formula & space group & case & functional & remark & result \\
\hline
ZnGaInO4 & No. 10 & Sn-for-Ga substitution next to the Zn vacancy, Ga and Zn ordered in rows, charge 0, spin 1/2, about C1 symmetry, nucleus: In with 6 O at 2.13 to 2.22 Å, 2.22 Å from the atom with the most spin, the higher in isotropic coupling's size of 2 such & PBEsol on HSE06 geometries & this charge is never the stable one & e²Qq/h of ¹¹⁵In 190 MHz; N↑ − N↓ in the atom's Voronoi cell -0.003 electrons \\
c-In2O3 & - & interstitial H next to an O self-interstitial, charge 0, spin 1/2, about C1 symmetry, nucleus: In with 6 O at 2.17 to 2.24 Å, 2.64 Å from the atom with the most spin & HSE06 & this charge is never the stable one & e²Qq/h of ¹¹⁵In 166 MHz; η 0.18; N↑ − N↓ in the atom's Voronoi cell -0.004 electrons; local s-channel spin population (PAW-sphere projection) -0.002 electrons; integrated p spin density inside the atomic PAW sphere -0.003 electrons \\